First-principles data

Calculations on an O atom (bonded to 1 In, 1 Ga and 2 Zn; to 1 In, 1 Ga and 1 Zn without the defect; 2.60 Å from the defect) at interstitial H (charge -1; as a hydroxyl; nearest metals Ga at 2.4 Å, In at 2.5 Å, In at 2.7 Å, In at 2.9 Å and In at 3.1 Å) in InGaZnO4 with an amorphous structure with LAK on r²SCAN geometries (remark: such values missed their lab check; a learned potential made the glass; metals trap two of the electrons, and in HSE06 such forms are almost never as stable as charge +1; includes a lasting rearrangement of the glass) yield a ¹⁷O C_Q of 3.79 MHz.

With transition-state theory on r²SCAN+rVV10, we obtain for the reaction C2H5* → C2H4 + H* at a full inhibitor layer of iodoethane (bound by EtI → C2H5* + I*; 1.7 per nm²) on amorphous HfO2 with 6.7 OH per nm² (1.19 nm² cell) (remark: this method missed its lab check on layers' densities and losses; one patch of a glass that a learned potential made) a log10 k_des (k_des in s⁻¹) for the gaseous product at 250 °C of 11.3.

Calculations on a C atom (bonded to H and 2 N; C-N 1.34 Å) of intact adsorbed 1,2,4-triazole on Mo(110), with half a layer of O in threefold hollows (2×1) (coverage 0.89 per nm²) with r²SCAN ΔSCF on r²SCAN+rVV10 geometries (remark: its lab check passed, but had no case like this) yield a C 1s binding energy (referenced to the Fermi level, calibrated to one measured line) of 285.81 eV.

With r²SCAN+rVV10, we obtain for the band of the bend of SiH bonded to three Si (2 modes per cell) at the reacting site after the step Si2H6(g) → Si2H5* + H* (at the two atoms of one dimer (bare Si and bare Si)) on bare Si(001)-2×1 (2.4 nm² cell) (remark: the product may have lower forms) a mean harmonic wavenumber weighted by IR intensity of 619 cm^-1 and a harmonic wavenumber after deuteration (H → D) of 464 cm^-1.

With HSE, we obtain for substitutional defect Zr_W in an unsupported 2H-WS2 sheet one monolayer thick (remark: the spin is unsure; such sites, shapes and spins missed their lab check) a total spin magnetisation (q = +1) of 1 Bohr magnetons.

Calculations on Mn at the (11-21)[1-100] symmetric tilt grain boundary of hcp Ru (substituting for Ru 3.2 Å from the boundary plane, one solute atom per 0.84 nm²) with r²SCAN (remark: this method missed its lab check) yield a ΔE_seg (bulk Ru substitutional reference, negative = exothermic segregation) of -0.07 eV.

Calculations on the etch step (*O)3SiF + FNO(g) → (*O)2SiF2 + *ONO (FNO breaking the Si-O back bond) on α-cristobalite SiO2(101) with 4.9 single silanols per nm² (1.63 nm² cell) with HSE06-D3(BJ)//r²SCAN+rVV10 (remark: r2SCAN+rVV10 missed its lab check on barriers; a lower path may exist) yield an activation barrier relative to the adsorbed state of 1.00 eV, a ΔETS (relative to the separated reactants) of 0.58 eV, a reverse barrier of 0.20 eV and an overall barrier (largest rise from any state to a later one) of 1.00 eV.

Calculations on the reaction Si-N + HF → Si-F + H-N of one molecule with one Si-N bond in amorphous Si4O5N2 (at one 1.84 Å bond picked for a low product, with the attacked Si bonded to 3 O and 1 N, and the leaving N to 3 Si at angles of 110° and 142° to the bond) with r²SCAN on r²SCAN+rVV10 geometries (remark: not checked against measurements; a learned potential made the glass) yield an energy of the unreacted molecule adjacent to the bond vs. the isolated molecule and guest-free glass of 0.03 eV.

With rev-vdW-DF2, we obtain for the dissociation of adsorbed CH3CHCHCCH into adsorbed CH3CCHCCH and H on the Al/Ir-terminated IrAl(110) surface a breaking C-H bond distance at the TS of 1.55 angstrom, a magnitude of the TS imaginary frequency with the slab atoms held fixed of 653 cm^-1, a net atomic Bader charges summed over the adsorbate in the transition state of -1.11 e and a ΔZPE‡ (forward) of -0.15 eV.

With optB88-vdW//r²SCAN+rVV10, we obtain for the reaction Mo(C6H6)2 → Mo(C6H6)* + C6H6 at a full inhibitor layer of acetylacetone (enol) (bound by Hacac + OH* → C5H7O2* + H2O; 3.6 per nm²), less one molecule per cell, on OH-terminated amorphous Al2O3 (7.2 OH nm⁻²) (1.11 nm² cell) (remark: not checked against measurements; a lower path may exist; a structure isn't fully relaxed; from a constrained structure, not a true saddle; one patch of a glass that a learned potential made; the constraint may raise the top; the slab has a lower form; the true top may be higher) a saddle-point energy relative to the isolated reactants of 1.55 eV and an increase in TS energy caused by the inhibitor, relative to the uninhibited surface, each at its best site of 0.93 eV.

With r²SCAN + T-matrix and Boltzmann transport, we obtain for a germanium-on-arsenic substitution (Ge(As)) in AsGa (charge -1, no free-carrier scattering, 1e20 defects/cm³) (remark: this method missed its lab check on dopants that give free carriers; the defect's scattering is probably a little low; the change in the bonds probably reaches beyond the atoms calculated) an average defect scattering rate of 0.5 THz phonons from the force-constant difference alone of 0.0014 ns⁻¹, an average defect scattering rate of 1 THz phonons from the force-constant difference alone of 0.029 ns⁻¹, an average defect scattering rate of 1.5 THz phonons from the force-constant difference alone of 0.33 ns⁻¹, an average defect scattering rate of 2 THz phonons from the force-constant difference alone of 5.4 ns⁻¹, an average defect scattering rate of 3 THz phonons from the force-constant difference alone of 6.5 ns⁻¹ and an average defect scattering rate of 4 THz phonons from the force-constant difference alone of 0.27 ns⁻¹.

Calculations on gaseous Mg(NEtMe)(OH) (name: (ethylmethylamido)(hydroxo)magnesium) with binary-encounter-Bethe (BEB) theory on Hartree-Fock orbitals with an ωB97M-V threshold (remark: not checked against measurements) yield a Maxwellian EII rate coefficient at kT_e = 2 eV of 7e-16 m³/s, a Maxwellian EII rate coefficient at kT_e = 3 eV of 4.1e-15 m³/s, a Maxwellian EII rate coefficient at kT_e = 5 eV of 2.2e-14 m³/s and a Maxwellian EII rate coefficient at kT_e = 10 eV of 1.1e-13 m³/s.